{"compound": "gaseous PtBr(CO)⁻", "system": "singlet, anion of: bromo(carbonyl)platinum", "method": "ωB97X-D3(BJ)", "zero-point energy E_ZP [eV]": 0.249, "lowest harmonic frequency [cm^-1]": 70, "highest ν_harm [cm^-1]": 2038}
{"compound": "an interstitial H2 molecule in amorphous In-Zn oxide (In:Zn = 1:5)", "system": "mean over sites beside voids", "method": "HSE06 (relaxed in HSE06)", "remark": "a learned potential made the glass; not checked against measurements", "lowest single-hop barrier for H2 dissociation into a metal-bound H and a hydroxyl in charge state 0 [eV]": 0.47, "minimum energy barrier for one H2 hop to another site at charge 0 [eV]": 0.69}